Calculated properties

compound & symmetry & system & method & remark & isotropic part of the surface stress tensor (positive for tension) [N/m] \\
\hline
(210)-oriented SnV$_4$S$_8$ surface & F$\bar{4}$3m, no. 216 & top layer S, then S (out of 3 S), V, 2 S (out of 3 S), V and Sn & r²SCAN & - & 0.7 \\
TaW3 & Fm-3m & (110) surface, ending in TaW3 over TaW3 & r²SCAN & - & 4.6 \\
Cu6Ge & R-3m & (0001) surface, ending in half a plane of Ge over Cu & r²SCAN & - & 2.4 \\
Fe5Ga3 & Cmmm & (221) surface, ending in Fe5Ga3 over Fe5Ga3 & r²SCAN & - & 3.1 \\
(1$\bar{1}$0)-oriented C$_{26}$H$_{20}$N$_4$O$_{18}$Tb$_2$ surface & P$\bar{1}$, no. 2 & top layer H (out of C$_2$H$_2$O), then H, O (out of CO), H (out of CH), H (out of HO), O (out of HO), C (out of CH), C (out of CO), O, C$_2$HO (out of C$_2$H$_2$O) and C & r²SCAN+rVV10 & 4f levels left out & 0.1 \\
(201)-oriented As$_2$Se$_2$S surface & C2/m, no. 12 & top layer Se, then S & r²SCAN+rVV10 & - & 0.1 \\
(100)-oriented anticotunnite Mg$_2$Si surface & - & top layer Mg, then Mg and 2 Si & r²SCAN & - & 0.4 \\
(001)-oriented Ca$_3$Ga$_2$O$_6$ surface & I4/mmm, no. 139 & top layer O, then Ca & r²SCAN & - & 2.1 \\
(131)-oriented NbWB$_3$ surface & Cmcm, no. 63 & top layer B, then B and W & r²SCAN & - & 5.0 \\
(100)-oriented Cu$_2$ZnSiTe$_2$Se$_2$ surface & C2, no. 5 & top layer a half layer of Cu, then Te & r²SCAN & - & 0.0 \\
Ru & P63/mmc & (10-11) surface, ending in half a plane of Ru over Ru and Ru & r²SCAN & - & 2.9 \\
GeKS4Y & P21 & (001) surface, K termination above S & r²SCAN+rVV10 & - & 0.1 \\
Y6RuI10 & P-1 & (011) surface, ending in I over I, I, Y, Y and Y & r²SCAN+rVV10 & - & 0.0 \\
(001)-oriented Ta$_4$N$_5$ surface & I4/m, no. 87 & top layer Ta$_4$N$_5$, then Ta$_4$N$_5$ & r²SCAN & - & 4.8 \\
Y5Ni2Bi & I4/mcm & (101) surface, ending in half a plane of Y over Y and Ni & r²SCAN & - & 0.6 \\
(101)-oriented In$_5$S$_7$ surface & C2/m, no. 12 & top layer S, then S and S & r²SCAN & - & 0.0 \\